{"formula": "ScCdNi4", "sg": "F-43m", "xc": "r²SCAN", "cell volume per atom [Å³/atom]": 13}
{"formula": "K₂Mg₃GeP₄", "sg": "C222", "xc": "GGA-PBEsol", "enthalpy of formation [eV atom⁻¹]": -0.5}
{"formula": "In₂Ga₃Al₂As₇", "sg": "R3m", "xc": "GGA-PBEsol", "elastic modulus C44 [GPa]": 30.70, "ν_H": 0.270, "Vickers hardness H_V from an empirical formula [GPa]": 5.309, "speed of sound (longitudinal, polycrystalline) [km/s]": 4.738, "polycrystalline shear wave velocity [km/s]": 2.658, "Θ_D (elastic) [K]": 304.3}
{"formula": "SrLaCu₂Sb₂", "sg": "P-3m1", "xc": "HSE06", "D(E) averaged from about 0.2 eV below to about 0.2 eV above E_F [states/eV per atom]": 0.317}
{"formula": "Cu₂Al₂SeS₃", "sg": "C2", "xc": "HSE06", "shortest Se–neighbor distance in the first coordination shell [Å]": 2.380, "maximum distance from Se to its first-shell neighbors [Å]": 2.455}
{"formula": "CsRbH₂I₄", "sg": "I422", "xc": "r²SCAN", "density ρ [g cm⁻³]": 3.707, "average nearest-neighbor distance [Å]": 2.412, "lattice constant a [Å]": 8.305, "unit-cell edge length c [Å]": 9.456, "average distance from the Rb site to its 8 nearest neighbors [Å]": 3.906}
{"formula": "Cd₂AsCl", "sg": "I-42d", "xc": "r²SCAN", "frequency of the lowest Γ-point optical mode (negative values denote imaginary frequencies) [cm^-1]": 30.00}
{"formula": "RhSn", "sg": "P6₃/mmc", "xc": "PET-OMat-S (machine-learned potential)", "frequency of the lowest Γ-point optical mode (negative values denote imaginary frequencies) [cm^-1]": 135.9}
{"formula": "Ca₃PBr₃", "sg": "Pm-3m", "case": "-1% uniaxial deformation along [001]", "xc": "LDA", "remark": "doubtful", "static k value": 11}
{"formula": "AlB4N5", "sg": "R3m", "case": "-1% biaxial strain in the (0001) plane", "xc": "r²SCAN", "cell volume per atom [Å³/atom]": 7}
{"formula": "Mg3Pd6AgAu2", "sg": "C2/m", "xc": "EAM (force field)", "cell volume per atom [Å³/atom]": 17}
{"formula": "Ta₃W₂Ru", "sg": "P4/mmm", "xc": "GGA-PBEsol", "enthalpy of formation [eV atom⁻¹]": -0.2}